Simulation summary

B2PN (P-4m2, #115), in the B2AsN lattice | PBEsol (remark: without LO-TO splitting) | ω_max(Γ) 834 cm^-1
VZr2TaSi4 (Pmm2, #25) | PET-OMat-S (machine-learned potential) (remark: without LO-TO splitting) | ω_max(Γ) 396 cm^-1